Computed values

## HfSe2, freestanding sheet
PBE results
E_vac − E_CBM: 4.94 eV

## BeCl4Mg, freestanding sheet
PBEsol results
E_vac − E_CBM: 2.13 eV

## SSeV, freestanding sheet
PBE results
E_vac − E_CBM: 5.56 eV

## GeO, freestanding sheet
PBEsol results
E_vac − E_CBM: 3.50 eV

## GeSb2Se2Te2, sheet
PBEsol results
remark: doubtful
E_vac − E_CBM: 5.24 eV

## BiSbSe3, freestanding sheet
SCAN results
E_vac − E_CBM: 4.95 eV

## Mo2S5Se3W2, freestanding sheet, in-plane uniaxial ε = +3.6%, ⊥ shortest lattice translation, other dimensions kept constant
optB88-vdW results
remark: doubtful
E_vac − E_CBM: 4.05 eV

## As4BrClI2Se4, freestanding sheet, uniaxially strained by +2.25% along a shortest lattice vector
PBE results
remark: doubtful: the k-points may have missed a band edge, or a crossing of bands
E_vac − E_CBM: 4.14 eV

## GeS, freestanding sheet, uniaxially strained by -0.75% along a shortest lattice vector
revPBE+SOC results
E_vac − E_CBM: 3.26 eV

## PbS, freestanding sheet
HSE06@PBE results
E_vac − E_CBM: 2.70 eV

## BiInSe3, sheet
r2SCAN results
E_vac − E_CBM: 5.14 eV

## PtSSe, freestanding sheet, both in-plane lattice constants changed by +0.8%
PBEsol results
remark: doubtful
E_vac − E_CBM: 4.18 eV